Calculated properties

the gas-phase protolysis SiBr3I + HI → SiBr2I2 + HBr by CCSD(T)//ωB97X-D3(BJ) (remark: the same calculation in ωB97M-V missed its lab check on activation energies; its basis overbinds saddles with such heavy atoms, so the barrier is probably too low) → H(TS) − H(separated reactants) at 298 K on the singlet (S = 0) surface 173.5 kJ/mol
abstraction SiH2I2(g) + Br(g) → SiHI2(g) + HBr(g) by CCSD(T)//ωB97X-D3(BJ) (remark: the same calculation in ωB97M-V missed its lab check on activation energies; the saddle lies below the separated products; its basis overbinds saddles with such heavy atoms, so the barrier is probably too low) → H(TS) − H(separated reactants) at 298 K on the doublet (S = 1/2) surface -6.1 kJ/mol
the gas-phase protolysis Al(CH3)2Cl + (CH3)2NNH2 → Al(CH3N(CH3)NH)(CH3)Cl + CH4 by PW6B95-D3(BJ)//ωB97X-D3(BJ) (remark: the same calculation in ωB97M-V missed its lab check on activation energies) → H(TS) − H(separated reactants) at 298 K on the singlet (S = 0) surface 10.0 kJ/mol
gas-phase addition Mo((CH3)3CN)2Cl2 + N2H4 → Mo((CH3)3CNH)((CH3)3CN)(NH2NH)Cl2 by r2SCAN-D4//ωB97X-D3(BJ) (ωB97X-V for some structures) (remark: not checked against measurements) → H(TS) − H(separated reactants) at 298 K on the singlet (S = 0) surface 38.9 kJ/mol
the gas-phase protolysis MoO(CH3O)3Cl + CH3OH → MoO(CH3O)4 + HCl by r2SCAN-D4//ωB97X-D3(BJ) (remark: the same calculation in ωB97M-V missed its lab check on activation energies; the saddle lies below the separated products) → H(TS) − H(separated reactants) at 298 K on the singlet (S = 0) surface -9.4 kJ/mol
gas-phase reaction MoCp2 + SiH3NHSiH3 → MoH(N(SiH3)2)Cp2, second reactant: a molecular model of an imide bridge; surface modeled: silicon nitride by r2SCAN-D4//ωB97X-D3(BJ) (remark: not checked against measurements) → ΔH‡(298 K) relative to separated reactants on the triplet surface 99.3 kJ/mol
abstraction Al(C2H5)3(g) + H(g) → Al(CH3CH)(C2H5)2(g) + H2(g) by PBE0-D3(BJ)//ωB97X-D3(BJ) (remark: the same calculation in ωB97M-V missed its lab check on activation energies) → H(TS) − H(separated reactants) at 298 K on the doublet (S = 1/2) surface 3.1 kJ/mol
protolytic ligand substitution of IrCl3(g) with (CH3)3CNH2(g) that produces Ir((CH3)3CNH)Cl2(g) and releases HCl(g) by PW6B95-D3(BJ)//ωB97X-D3(BJ) (remark: the same calculation in ωB97M-V missed its lab check on activation energies; strong spin-orbit coupling is left out) → H(TS) − H(separated reactants) at 298 K on the singlet (S = 0) surface -7.9 kJ/mol